unsupported 8-cation-layer ZrO2 (110) slab cleaved from the monoclinic P21/c phase, unpassivated / r2SCAN+rVV10 (remark: the same calculation in HSE06 missed its lab check; the k-mesh can miss a band edge) / average bulk-referenced IP of the two surfaces 6.08 eV
a free-standing (100) film of 6 cation layers cut from monoclinic (P21/c) Hf0.5Zr0.5O2, Hf and Zr in alternate planes, at +1.5% biaxial strain, bare / r2SCAN+rVV10 (remark: not checked against measurements; the k-mesh can miss a band edge) / average ionization potential of the two surfaces 7.54 eV / mean of the top- and bottom-surface EAs 3.64 eV / calculated energy gap (counting any surface states) 3.91 eV
vacuum-separated HfO2 (100) slab containing 4 cation planes and constructed from the non-centrosymmetric orthorhombic structure (space group Pca2_1), c as the polar axis, 2 O removed from each side per 25 Å² cell, 2 F added for every O removed / one-shot HSE06 on r2SCAN+rVV10 orbitals and geometries (remark: this method missed its lab check; the k-mesh can miss a band edge) / average bulk-referenced IP of the two surfaces 10.24 eV